Pb4SSe2Te (I-42m, no. 121); PET-MAD-S 1.6 (machine-learned potential); formation energy: -0.40 eV atom⁻¹
CdAt2 (I-42d, no. 122); optB86b-vdW (remark: doubtful: it includes the strain energy of another functional's geometry); formation energy: -0.57 eV atom⁻¹
Ba2ScBiPb2O9 (Cmmm, no. 65); SevenNet-0+D3(BJ) (machine-learned potential); formation energy: -1.94 eV atom⁻¹
CaGaAsO (P63mc, no. 186); HSE06 hybrid DFT; formation energy: -1.70 eV atom⁻¹
TaV2C2 (Immm, no. 71); r2SCAN meta-GGA; formation energy: -0.67 eV atom⁻¹
NiWSb2 (P63/mmc, no. 194); r2SCAN+rVV10; formation energy: 0.21 eV atom⁻¹
Ni3CoSn3 (Cm, no. 8); HSE06 hybrid DFT (remark: doubtful: it includes the strain energy of another functional's geometry); formation energy: -0.10 eV atom⁻¹
Cu2CoCl4 (I-42m); HSE06 hybrid DFT; formation energy: -0.93 eV atom⁻¹